## Bi₂S₂Se (No. 71)
r²SCAN results
remark: without LO-TO splitting
ω_max(Γ): 215 cm^-1

## Hg₄ZnSe₂Te₃ (No. 160), biaxial ε∥ = -1%, (112̄0) plane
GGA-PBEsol results
remark: without LO-TO splitting
ω_max(Γ): 178 cm^-1

## ZrPt₂Se₅Te (No. 8)
r2SCAN+D3(BJ) results
remark: without LO-TO splitting
ω_max(Γ): 265 cm^-1

## K₂CdTe₂ (No. 72)
r²SCAN results
remark: without LO-TO splitting
ω_max(Γ): 158 cm^-1

## Rb₂KTcO₄ (No. 82), at 10 GPa
GGA-PBEsol results
remark: without LO-TO splitting
ω_max(Γ): 838 cm^-1

## NbIrCo (No. 194), at 8 GPa
GGA-PBEsol results
remark: without LO-TO splitting
ω_max(Γ): 270 cm^-1

## ordered MgS₀.₅Te₀.₅ (No. 156), +2.25% biaxial strain parallel to (0001), zero out-of-plane strain
r²SCAN results
remark: without LO-TO splitting
ω_max(Γ): 333 cm^-1

## CoNi2Cu (P4/mmm), on the lattice of CoPt2Cu
GGA-PBEsol results
remark: without LO-TO splitting
ω_max(Γ): 194 cm^-1

## SrHOBr (No. 186)
HSEsol+SOC results
remark: without LO-TO splitting
ω_max(Γ): 3772 cm^-1

## Ba₉Te₂Se (No. 12)
r²SCAN results
remark: without LO-TO splitting
ω_max(Γ): 110 cm^-1

## YMnPb (No. 194), keeping the ScMnPb lattice
r²SCAN results
remark: without LO-TO splitting
ω_max(Γ): 210 cm^-1

## K₂HfCl₂I₄ (No. 12), +1.2% uniaxial deformation along [001]
r²SCAN results
remark: without LO-TO splitting
ω_max(Γ): 296 cm^-1